DFT results

## tetragonal Ca2 Hf1 Rh5 Si2 (P4/mbm, tetragonal)
r2SCAN meta-GGA results
real part ε$_{1}$ of the complex permittivity for 633 nm light: -0.46
imaginary part of the dielectric function at 633 nm: 13

## tetragonal Bi4 Si1 Y5 (I4/m, tetragonal)
r2SCAN+rVV10 results
CIE L*: 65
CIE a*: 2
colour coordinate b*: -3
C* (CIELAB color): 4

## monoclinic Ca2 Mg1 O6 Ru1 (C2/m, monoclinic)
r2SCAN meta-GGA results
bulk modulus K: 147 GPa

## tetragonal Al1 Pd5 Se1 (P4/mmm, tetragonal)
r2SCAN meta-GGA results
N_4d(E$_{F}$) of Pd in states/(eV·Pd atom): 0.44
N_3p(E$_{F}$) of Al in states/(eV·Al atom): 0.27
N_4p(E$_{F}$) of Se in states/(eV·Se atom): 0.68

## Sc3NbO (Pm-3m)
r2SCAN meta-GGA results
wavelength of the dip in reflectivity: 620 nm
R at the reflectance dip: 50 %

## RaGa2O4 (P6322)
r2SCAN meta-GGA results
4s-projected electron count per Ga site in the occupied bands: 0.5
VBM-referenced center of mass of the occupied Ga 4s partial DOS: -5.06 eV
4p-projected electron count per Ga site in the occupied bands: 0.9
VBM-referenced center of mass of the occupied Ga 4p partial DOS: -2.98 eV
2p-projected electron count per O site in the occupied bands: 5.1
VBM-referenced center of mass of the occupied O 2p partial DOS: -1.47 eV

## orthorhombic Pt6 Rh5 W1 (Immm, orthorhombic)
r2SCAN meta-GGA results
5d-projected electron count per W site in the occupied bands: 4.7
occupied W 5d band center relative to the Fermi level: -3.89 eV
4d-projected electron count per Rh site in the occupied bands: 8.2
occupied Rh 4d band center relative to the Fermi level: -2.73 eV
5d-projected electron count per Pt site in the occupied bands: 8.8
occupied Pt 5d band center relative to the Fermi level: -4.02 eV

## Cs2CdTiS4 (Fddd)
r2SCAN+rVV10 results
E_above_hull: 32 meV per atom
E$_{coh}$: 3.92 eV/atom
ρ: 3.64 g/cm³